Simulation summary

| Formula | Space group | Case | Functional | Remark | Result |
|---|---|---|---|---|---|
| Ca2Al2Ge3 | C2/m, No. 12 | - | DFT (r2SCAN) | - | bulk modulus B 53 GPa |
| Sc4CoRu3 | I4/mmm | (105) surface | DFT (r2SCAN) | - | surface formation energy 1.98 J/m^2 |
| double perovskite Ba2NiMoO6(111) | - | - | the study of adsorption in HSE06+D4 (starting from r2SCAN's structures) | - | H2O adsorption energy (HSE06+D4) -0.70 eV |
| LiBaYTe3 | Cmcm, No. 63 | - | hybrid DFT (HSE06) | - | computed energy band gap 1.56 eV |
| Nb8Rh(2-1-13) | R-3, No. 148 | - | DFT (r2SCAN) | - | surface formation energy 2.34 J/m^2 |
| MnFe8 | Fmmm | - | DFT (r2SCAN) | - | mass per unit volume 7.77 g/cm^3; formation energy with respect to competing phases 50 meV/atom; cohesive energy 4.46 eV/atom; N(E_F) 0.77 per eV per atom |
| Sc11Ga20VO48 | F222, No. 22 | - | DFT (r2SCAN) | - | V/N 10.6 Å^3/atom |
| Y2C2Te | C2/c, No. 15 | - | hybrid DFT (HSE06) | - | computed energy band gap 0.00 eV |
| Sr3Al2O6 | R-3 | - | DD-r2SCANH with spin-orbit coupling | - | DD-r²SCANH E_g(min. direct) − E_g(fundamental) 0.02 eV |
| LaAu3Si2 | Cmcm, No. 63 | - | r2SCAN+rVV10 | - | V/N 19.1 Å^3/atom |
| Y5Zr3N8 | R-3m | (01-12) surface | the study of adsorption in HSE06+D4 (starting from r2SCAN's structures) | on one of two sides that nearly tie | adsorption energy of oxygen from HSE06 with the D4 dispersion correction -0.44 eV |
| AcTaO4 | Cmc21, No. 36 | - | G₀W₀@r2SCAN | - | minimum direct band gap E_g (G0W0 on r2SCAN) 5.35 eV; E_g,dir − E_g (G0W0 on r2SCAN) 0.11 eV |
| MgCd3S4 | P-43m | - | DD-r2SCANH with spin-orbit coupling | - | computed energy band gap 3.29 eV |
| columbite MgNb2O6 | - | gap: HSE06, wavelength: 589, thickness: 500 | r2SCAN with independent particles and HSE06's gap | - | variation of the optical absorption onset with polarisation 0.03 eV; α at λ = 589 nm 0.00 per μm; photovoltaic efficiency limit for an absorber thickness of 500 nm 0.0 %; ion-clamped dielectric constant within the independent-particle approximation (IPA) 4.53; Abbe no. 30.6 |
| Ti2WGa | P4/mmm, No. 123 | - | DFT (r2SCAN) | - | computed energy band gap 0.00 eV |
| Sb(TeO3)Cl | Pnma, No. 62 | - | r2SCAN+D4 | - | net magnetic moment μ 0.00 Bohr magnetons per atom |
| PdAs2O6 | P-31m | - | hybrid DFT (HSE06) | - | formation energy per atom -1.02 eV/atom |
| Zr5ZnSb3(0001) | P63/mcm, No. 193 | - | DFT (r2SCAN) | - | surface formation energy 1.50 J/m^2 |
| Fe5Al4Si(110) | P4/mmm, No. 123 | - | DFT (r2SCAN) | - | work function 4.56 eV |
| Dy3Hg5In | P63/mcm | (10-10) surface | DFT (r2SCAN) | on (10−10), next to Dy and Hg | E_a(H2* dissociation, r2SCAN) 0.81 eV; r2SCAN activation energy for H2 dissociation from the gas phase 0.579 eV; adsorption energy ΔE_ads of H2 dissociated into neighboring fragments, calculated with r2SCAN 0.20 eV; transition-state (TS) energy for H2 splitting at the r2SCAN level 0.58 eV |
| BeAl2SiN4 | I-4 | - | HSE06+D3 | - | computed direct band gap 4.69 eV; mass per unit volume 3.36 g/cm^3 |
| Mg31Ru32TlP32 | Cm, No. 8 | - | DFT (PBEsol) | - | net magnetic moment μ 0.00 Bohr magnetons per atom |
| Ni13Zn3 | I4/mmm, No. 139 | - | DFT (r2SCAN) | - | V/N 10.9 Å^3/atom |
| Co4Al3Si | Im-3m, No. 229 | elements: metals | DFT (r2SCAN) | - | lowest antisite pair formation energy -0.10 eV |
| CuAlSnSe4 | I-4 | (101) surface | DFT (r2SCAN) | may be polar | surface formation energy 0.52 J/m^2 |
| InOsO4(010) | P21/c, No. 14 | - | DFT (r2SCAN) | - | surface formation energy 1.43 J/m^2 |
| Ti6Mn5Al | Immm, No. 71 | - | DFT (r2SCAN) | - | G 39 GPa; E-modulus 96 GPa |
| HgCd2Se3 | Cc | - | r2SCAN with spin-orbit coupling | - | valence-band-edge valley splitting calculated with r²SCAN 0.000 meV |
| Th3Sn2N2 | C2/m, No. 12 | - | DFT (r2SCAN) | - | V/N 25.0 Å^3/atom |
| Sr4Ru2O9 | P321, No. 150 | - | DFT (r2SCAN) | - | net magnetic moment μ 0.00 Bohr magnetons per atom |
| CuPt-ordered GaAlAs2 | R3m | (10-11) surface | DFT (r2SCAN) | may be polar | surface formation energy 1.00 J/m^2 |
| CuMg2GaS4 | I-4, No. 82 | - | hybrid DFT (HSE06) | - | computed direct band gap 2.99 eV |